Calculated properties

Formula; Space group; System; Theory; Remark; Result
MoGeO2; R-3m; -; HSE06; -; lowest optical phonon at the zone centre (negative if imaginary) 82.35 cm⁻¹
tetragonal TaFePtPd; I-4m2, No. 119; under biaxial strain of +1% in the (001) plane; PET-OMat-S (machine-learned potential); without LO-TO splitting; top optical phonon 187 cm⁻¹